First-principles data

HSE06+D3(BJ) run on β-gallium selenide (#194), substitutional Be impurity at the Ga site, site fraction 1/16 (remark: doubtful: it includes the strain energy of another functional's geometry) finished: substitution energy = 1.01 eV
PET-OMAD-S (machine-learned potential) run on chalcopyrite cadmium tin arsenide (#122), substitutional Rh impurity at the Sn site, site fraction 1/8 finished: substitution energy = 1.24 eV
r2SCAN+D3(BJ)-ATM run on Zr5NbC5 (C2/m), Mo substituting for Zr (site 1 of 3), 1 in 15 (remark: doubtful: it includes the strain energy of another functional's geometry) finished: substitution energy = 1.69 eV
DFT (LDA) run on Hg2CdS2Se (#36), substitutional P impurity at the S site, site fraction 1/12 (remark: doubtful: it includes the strain energy of another functional's geometry) finished: substitution energy = 1.64 eV
HSE06+D3(BJ) run on hafnium niobium tin sulfide (HfNbSn2S8) (#156), substitutional Br impurity at the S site (site 7 of 8), site fraction 1/24 (remark: doubtful: the cells may differ in a second way, such as a distortion that only some of them made, so their differences needn't come from the stated change) finished: substitution energy = 0.48 eV
SCAN+rVV10 run on cadmium mercury sulfide (CdHg2S3) (#9), substitutional Se impurity at the S site (site 3 of 3), site fraction 1/18 (remark: doubtful: it includes the strain energy of another functional's geometry) finished: substitution energy = 0.13 eV
PET-OMat-S (machine-learned potential) run on Nb2PdS4Se2 (#12), substitutional Al impurity at the Pd site, site fraction 1/5 (remark: doubtful: it includes the strain energy of another functional's geometry) finished: substitution energy = -0.49 eV
GAM run on rhombohedral double perovskite TaBiBa2O6, substitutional Re impurity at the Ta site, site fraction 1/4 (remark: doubtful: it includes the strain energy of another functional's geometry) finished: substitution energy = 5.48 eV